Task: estimate the BEEF-vdW on rev-vdW-DF2 geometries result for an ordered monolayer of the phosphonic acid C12H27O3P (R-PO(OH)2 → RPO3H* + ½ H2, R = dodecyl) on pristine (111) facet of Ir (areal density 4.49 nm⁻², 2-molecule supercell) (remark: not checked against measurements).
Answer: WF of the uncoated surface 5.72 eV

Q: What does optB88-vdW on rev-vdW-DF2 geometries give for an ordered monolayer of the thiol C2H6S (R-SH → RS* + ½ H2, R = ethyl) on pristine (111) facet of Ag (areal density 4.63 nm⁻², 1-molecule supercell) (remark: not checked against measurements; noisy by about 0.05 eV)?
A: The WF of the uncoated surface is 4.77 eV.

Task: estimate the r²SCAN+rVV10 on rev-vdW-DF2 geometries result for an ordered monolayer of the thiol C12H23F3S (R-SH → RS* + ½ H2, R = 12,12,12-trifluorododecyl) on bare Cu(100) (3.16 molecules per nm², 1 per cell) (remark: not checked against measurements).
Answer: WF of the uncoated surface 4.66 eV

Q: What does rev-vdW-DF2 give for an ordered monolayer of the carboxylic acid C5H10O2 (R-COOH → RCOO* + ½ H2, R = butyl) on pristine (110) facet of Mo (areal density 4.77 nm⁻², 1-molecule supercell) (remark: not checked against measurements)?
A: The WF of the uncoated surface is 4.83 eV.

Q: What does optB88-vdW on rev-vdW-DF2 geometries give for an ordered monolayer of the thiol C8H18S (R-SH → RS* + ½ H2, R = octyl) on bare Co(0001) (3.81 molecules per nm², 1 per cell) (remark: not checked against measurements; noisy by about 0.05 eV)?
A: The WF of the uncoated surface is 5.23 eV.

Task: estimate the optB88-vdW on rev-vdW-DF2 geometries result for an ordered monolayer of the amine C4H11N (R-NH2 → RNH2*, R = butyl) on pristine (110) facet of W (areal density 3.54 nm⁻², 1-molecule supercell) (remark: not checked against measurements; noisy by about 0.05 eV).
Answer: WF of the uncoated surface 5.05 eV

Task: estimate the BEEF-vdW on rev-vdW-DF2 geometries result for an ordered monolayer of the thiol C11H24S (R-SH → RS* + ½ H2, R = undecyl) on pristine (111) facet of Au (areal density 5.49 nm⁻², 2-molecule supercell) (remark: not checked against measurements; without the herringbone reconstruction).
Answer: WF of the uncoated surface 5.37 eV

Task: estimate the r²SCAN+rVV10 on rev-vdW-DF2 geometries result for an ordered monolayer of the carboxylic acid C9H18O2 (R-COOH → RCOO* + ½ H2, R = octyl) on bare Ta(110) (3.72 molecules per nm², 2 per cell) (remark: not checked against measurements).
Answer: WF of the uncoated surface 5.01 eV

Task: estimate the optB88-vdW on rev-vdW-DF2 geometries result for an ordered monolayer of the thiol C4H10S (R-SH → RS* + ½ H2, R = butyl) on pristine (111) facet of Pt (areal density 4.28 nm⁻², 2-molecule supercell) (remark: not checked against measurements; noisy by about 0.05 eV).
Answer: WF of the uncoated surface 5.99 eV

Q: What does optB88-vdW on rev-vdW-DF2 geometries give for an ordered monolayer of the carboxylic acid C9H18O2 (R-COOH → RCOO* + ½ H2, R = octyl) on bare TiN(100) surface (areal density 3.74 nm⁻², 1-molecule supercell) (remark: not checked against measurements; noisy by about 0.05 eV)?
A: The WF of the uncoated surface is 3.20 eV.

Task: estimate the optB88-vdW on rev-vdW-DF2 geometries result for an ordered monolayer of the phosphonic acid C8H19O3P (R-PO(OH)2 → RPO3* + H2, R = octyl) on bare Ru(0001) (3.97 molecules per nm², 1 per cell) (remark: not checked against measurements; noisy by about 0.05 eV).
Answer: WF of the uncoated surface 5.32 eV